Compound, Case, Theory, Remark, Electronic energy of the third intermediate relative to the separated reactants (adduct) [kJ/mol], Electronic energy of the fourth transition state relative to the separated reactants (H transfer) [kJ/mol], Electronic energy of the fourth intermediate relative to the separated reactants (adduct) [kJ/mol], Electronic energy of the fifth transition state relative to the separated reactants (Si-O breaks) [kJ/mol], Electronic energy of the product complex relative to the separated reactants [kJ/mol]
the aqueous cleavage of the Si-O bond of SiF3-OSiH3 (a cluster model of SiO2) by H3PO4, "1 further explicit water, etchant at 1 mol/L, associative path", ωB97M-V/SMD//B3LYP-D4, this method missed its lab check, -37.2, -19.3, -23.0, -11.7, -19.7